rVV10 gives orthorhombic Ta-Nb-Mo compound TaNb4Mo [Cmmm] a density of states N(E) averaged over approximately EF ± 0.2 eV of 1.308 states/eV per atom.
PET-OMAD-S (machine-learned potential) gives triclinic K2Sb2STe2Se [P1] a minimum optical phonon frequency ω_min at the Γ point (imaginary modes negative) of 31.35 cm^-1.
r2SCAN+rVV10 gives rhombohedral cadmium titanium bromide (CdTiBr6) [R-3] an atomic volume of 27 A^3/atom.
MACE-MPA-0 (machine-learned potential) predicts that hexagonal Mn-Pb compound Mn2Pb [P63/mmc] has an atomic volume of 18 A^3/atom.